Calculated properties

O vacancy with added H near the amorphous HfO₂/amorphous Al₂O₃ interface, d_int = 1.9 Å (in a-HfO₂, from interface #1) / hybrid DFT (HSE06) (remark: one site in one model; not checked against measurements) / binding energy with respect to atomic H (positive = exothermic binding), q = +1 → +1: 3.75 eV / binding energy with respect to atomic H (positive = exothermic binding), q = 0 → 0: 3.28 eV / binding energy with respect to atomic H (positive = exothermic binding), q = -1 → -1: 3.55 eV / detachment energy of hydrogen as a free atom when the Fermi level lies at the conduction band edge of amorphous HfO₂: 2.45 eV
Ru substituting for Al at the Σ5 (210)[001] symmetric tilt grain boundary in CsCl-type NiAl, 1.36 solute atoms per nm² / DFT-PBEsol (remark: not checked against measurements) / ΔE_seg, most stable site, referenced to the like site in bulk NiAl (negative for binding): -1.08 eV
LiF(100) slab, ligand transfer F* + Al(NMe2)3 → NMe2* + AlF(NMe2)2, which hands NMe2 to a top Li atom (originally bonded to 5 F), cell area 1.18 nm² / ωB97M-V//r2SCAN+rVV10 (remark: r2SCAN+rVV10 missed its lab check on barriers; a higher saddle may lie on the way; a lower path may exist; a surface atom is also pulled from its site; the saddle may be that of another motion) / intrinsic barrier from the adsorbed state: 2.58 eV / apparent activation barrier relative to the separated reactants: 1.16 eV / reverse barrier from the adsorbed products: 0.41 eV
Ag segregant at the N-terminated Ru(0001)/TiN(111) coincidence interface, area per solute 1.01 nm², supercell with 16:13 surface cells, rotation angle 13.9°, in-plane strains in TiN of 0.3% and 0.3% / DFT-PBEsol (remark: the same calculation in r2SCAN missed its lab check; an idealized interface, with no sites tried inside the TiN) / ΔW_sep per solute atom (Rice-Wang), solute on the TiN fracture surface, negative for embrittlement: -0.80 eV
Al3Sc (Pm-3m), free-standing 0.72 nm thick (110) film, 5 atomic layers, both faces Al-terminated, with 4.2 O atoms/nm² adsorbed in an ordered layer on the top face, 300 K, current along [001] / RPBE on rescaled r2SCAN geometries (remark: not checked against measurements) / conductivity normalised by its bulk value at the same constant τ: 0.406
surface reaction Zn(C₂H₅)_ad → Zn_ad + C₂H₅_ad on Pt(111) / optB88-vdW//rev-vdW-DF2 (remark: the same calculation in rev-vdW-DF2 missed its lab check; no saddle, as the path falls straight to the products) / E_max(proposed path) − E(adsorbed reactant): 0.17 eV
CCCC(C)O on the Al/Cu-terminated (101) facet of the θ phase of CuAl₂ / rev-vdW-DF2 (remark: this method missed its lab check) / E_form (ref. CH₄(g), H₂O(g), H₂(g)): 9.00 eV
amorphous In-Ga oxide (In:Ga = 2:1), O atom (bonded to 2 In and 1 Ga; 3.72 Å from the defect) at an O vacancy holding one H (charge -1; as H on metal; the missing O was bonded to 2 In and 2 Ga; nearest metals In at 1.9 Å, Ga at 1.9 Å, Ga at 2.1 Å, In at 2.6 Å and Ga at 3.5 Å) / DFT (r2SCAN) (remark: not checked against measurements; a learned potential made the glass; metals trap two of the electrons, and in HSE06 such forms are almost never as stable as charge +1; without the cell's charged background, about 0.2 eV higher per unit of positive charge; with the core hole its sign may differ) / O 1s binding energy shift in the initial-state approximation, relative to the O mean in the pristine film: -0.60 eV / initial-state chemical shift of the O 1s XPS binding energy from the same atom's defect-free value: 0.11 eV
low-density amorphous structure of InGaZnO₄ at 4.75 grams per cubic centimetre, O atom (bonded to 1 In, 1 Ga and 1 Zn; to 2 In, 1 Ga and 1 Zn without the defect; 3.11 Å from the defect) at two interstitial H from a split H2 (charge 0; as one H on metal and a hydroxyl; the metals nearest to either H are In at 1.7 Å, Zn at 2.4 Å, Zn at 2.4 Å, In at 2.8 Å and Zn at 3.4 Å) / HSE06 on r2SCAN geometries (remark: such values missed their lab check; a learned potential made the glass; the structure isn't a minimum in HSE06) / ¹⁷O QCC (C_Q): -3.74 MHz
oxidation by aqueous peracetic acid (PAA) of the Si-H bond in silicon modeled as a SiH(SiH₃)(OH)-H cluster, reactants plus 3 explicit H2O, etchant conc. 1 M, multistep oxidative route / LC-ωPBE-D3(BJ)/SMD//B3LYP-D4 (remark: this method missed its lab check) / overall free-energy barrier ΔG‡ (25 °C, largest climb from the reactants or any earlier minimum): 114.3 kJ mol⁻¹ / lg(k/s⁻¹) per bond from Eyring theory at 25 °C and c(etchant) = 1 mol/L: -7.2
rhodium (Fm3̄m, No. 225), cleavage along a (111) plane doped with Ca at Rh sites, Ca areal density 4.0 nm⁻², i.e. 1 per 4 in-plane primitive cells, uncharged cell, interlayer spacing 2.19 Å at the cut / RPBE on rescaled r2SCAN geometries (remark: not checked against measurements; may be of another magnetic state) / ideal work of separation to form two relaxed surfaces: 2.56 J m-2
4H-SiC (P63mc), Sc on Si's site next to vanadium (V, which isn't a vacancy) on Si's site, on the quasi-cubic site of Si and the quasi-cubic site of Si, net spin 0 μB at charge 0 and 1 μB at charge -1, in a metastable form at charge 0 / HISS (remark: such barriers missed their lab check, and real ones can be far lower) / classical electron-capture energy barrier from the crossing of the configuration-coordinate curves, initial charge 0: 1.93 eV / ΔEb for e⁻ capture (Marcus), initial charge state 0: 1.87 eV / height of the crossing point above the initial-state minimum in the configuration coordinate diagram, hole capture at q = -1: 0.92 eV / ΔEb for h⁺ capture (Marcus), initial charge state -1: 0.82 eV